Computed values

formula	system	method	remark	result
gaseous SbH(OEt)	name: ethoxohydridoantimony	ωB97M-V//ωB97X-D3(BJ)	not checked against measurements	adiabatic electron affinity 1.26 eV
gaseous GeF(dmamp)	name: (1-dimethylamino-2-methyl-2-propoxo)fluorogermanium	B2GP-PLYP-D3(BJ)//ωB97X-D3(BJ)	not checked against measurements; the ion is at best metastable; a dipole-bound anion wouldn't show in this basis	adiabatic electron affinity (the anion is rearranged) -0.24 eV
gaseous SeO2F2	name: difluorodioxoselenium	r2SCAN-D4//ωB97X-D3(BJ)	this method's mean absolute error is over its lab check's limit	adiabatic electron affinity 3.02 eV
gaseous CoH(CO)2	name: dicarbonylhydridocobalt	CCSD(T)//ωB97X-D3(BJ)	not checked against measurements; spin-contaminated	adiabatic electron affinity 1.49 eV; anion vertical detachment energy 2.24 eV
gaseous NCC	-	ωB97M-V//ωB97X-D3(BJ)	not checked against measurements	adiabatic electron affinity 2.83 eV
gaseous HOCO2	-	ωB97M-V//ωB97X-D3(BJ)	not checked against measurements	adiabatic electron affinity 3.65 eV
gaseous LiF	name: lithium fluoride	r2SCAN-D4//ωB97X-D3(BJ)	this method's mean absolute error is over its lab check's limit	adiabatic electron affinity 0.40 eV
gaseous ReH3	name: rhenium trihydride	B2GP-PLYP-D3(BJ)//ωB97X-D3(BJ)	not checked against measurements; a ground state's spin is unsure; the ion may have a lower form	adiabatic electron affinity 1.35 eV
gaseous AlF3(OMe2)	name: (dimethyl ether)trifluoroaluminium	CCSD(T)//ωB97X-D3(BJ)	not checked against measurements; the ion is at best metastable; a dipole-bound anion wouldn't show in this basis	adiabatic electron affinity (the anion is in loosely held pieces) -0.37 eV
gaseous Mg(O2CH)2	name: bis(formato)magnesium	CCSD(T)//ωB97X-D3(BJ)	not checked against measurements; the ion is at best metastable	adiabatic electron affinity 0.06 eV; anion vertical detachment energy 1.01 eV
gaseous GaH	name: gallium monohydride	CCSD(T)//ωB97X-D3(BJ)	not checked against measurements; more diffuse functions might bind the anion more	adiabatic electron affinity 0.11 eV; anion vertical detachment energy 0.11 eV
gaseous GeF3(PH3)	name: trifluoro(phosphine)germanium	ωB97M-V//ωB97X-D3(BJ)	not checked against measurements	adiabatic electron affinity (the anion is in loosely held pieces) 3.82 eV
gaseous Ni(CO)2(thf)	name: dicarbonyl(tetrahydrofuran)nickel	B2GP-PLYP-D3(BJ)//ωB97X-D3(BJ)	not checked against measurements; the double hybrid and the other functionals disagree; spin-contaminated	adiabatic electron affinity (the anion is in loosely held pieces) -2.15 eV; anion vertical detachment energy (the anion is in loosely held pieces) -0.90 eV
gaseous SF3	name: sulfur trifluoride	PBE0-D3(BJ)//ωB97X-D3(BJ)	this method's mean absolute error is over its lab check's limit	adiabatic electron affinity 2.77 eV
gaseous BF3	name: boron trifluoride	B2GP-PLYP-D3(BJ)//ωB97X-D3(BJ)	not checked against measurements; the ion is at best metastable	adiabatic electron affinity -0.60 eV; anion vertical detachment energy 0.94 eV
gaseous Ru(CO)	name: carbonylruthenium	B2GP-PLYP-D3(BJ)//ωB97X-D3(BJ)	not checked against measurements; spin-contaminated	adiabatic electron affinity 1.07 eV; anion vertical detachment energy 1.10 eV